r2SCAN+rVV10 gives orthorhombic Sc$_6$BiS$_4$ in Cmcm a density of 4.70 g/cm³, a ΔE vs. competing phases of 18 meV per atom and a cohesive energy (E$_{coh}$) of 5.39 eV/atom.
As measured, MoMnO4 (α, C2/m) has a density of 4.178 g/cm³ (from lattice constants). r²SCAN gives wolframite-type MoMnO$_4$ a density of 5.32 g/cm³, a ΔE vs. competing phases of -58 meV per atom and a cohesive energy (E$_{coh}$) of 5.53 eV/atom.
HSE06 predicts that orthorhombic In$_2$MgCu$_2$S$_5$ in C222$_1$ has a computed energy gap of 1.6 eV.
OFR2 gives rhombohedral Hf$_4$N$_3$ in R3m a computed energy gap of 0.0 eV.
r²SCAN predicts that a (112) slab of orthorhombic Zn$_3$Y$_2$ in Immm has a WF of 3.5 eV.
r²SCAN gives a (211) slab of cubic IrFe$_3$ in Fm-3m an E$_{surf}$ of 2.7 J m⁻².
r²SCAN gives a (001) slab of monoclinic Ga$_2$Pd$_2$Mg$_7$ in C2/m an E$_{surf}$ of 0.7 J m⁻².
HSE06 predicts that monoclinic Ca$_3$GeBr$_2$ in C2/m has a computed minimum direct band gap of 1.26 eV, a computed SOC-corrected band gap of 0.92 eV, a density of 3.24 g/cm³ and a ΔE vs. competing phases of 53 meV per atom.